First-principles data

With r2SCAN+rVV10, we obtain for a free-standing (-111) slab of monoclinic (P21/c) HfO2 with 3 cation layers (H2O coverage of 4 per 44 Å² on each side) (remark: not checked against measurements; some molecules are loosely bound and turn easily; sensitive to the arrangement of H) an average bond length d of OH with 2 cation neighbors on the lower-vacuum-level side of 2.18 Å, an average Bader charge of OH bonded to 2 cations on the surface with the lower vacuum level of -0.69 e, a mean Bader charge of H2O bound to no cations (at the face with the lower vacuum level) of -0.02 e, an average bond distance d_avg on the lower-vacuum-level face for H2O coordinated by 1 cation of 2.33 Å and an average Bader charge of H2O bonded to 1 cation on the surface with the lower vacuum level of 0.00 e.
With r2SCAN+rVV10, we obtain for a free-standing (111) film of 5 cation layers cut from polar orthorhombic (Pca21) Hf0.5Zr0.5O2 (polar axis c, Hf and Zr in alternate planes, with 5 H2O taken up on each face per 45 Å² cell) (remark: not checked against measurements) a mean distance from OH to its 2 neighboring cations at the surface with negative polarization charge of 2.15 Å, a mean net charge from Bader analysis of OH with 2 cation neighbours on the polarisation's negative face of -0.69 e, a mean Bader charge of H2O bound to no cations (at the polarization's negative face) of 0.00 e, a mean metal–H2O distance for H2O bonded to 1 metal atom at the negative polar face of 2.24 Å and a mean Bader charge of H2O ligands bound to 1 cation on the face at the negative end of the polarization of 0.01 e.
Calculations on a free-standing ZrO2 slab (parent phase: polar orthorhombic Pca21, orientation: (001), cation layers: 4) (polar along c, each face carrying 2 H2O per 27 Å² cell, with 1 H⁺ fewer on the positive face and 1 more on the negative face) with r2SCAN+rVV10 (remark: not checked against measurements) yield a mean distance from OH to its 2 neighboring cations at the surface with negative polarization charge of 2.20 Å, a mean net charge from Bader analysis of OH with 2 cation neighbours on the polarisation's negative face of -0.69 e, a mean metal–H2O distance for H2O bonded to 1 metal atom at the negative polar face of 2.29 Å and a mean Bader charge of H2O ligands bound to 1 cation on the face at the negative end of the polarization of -0.02 e.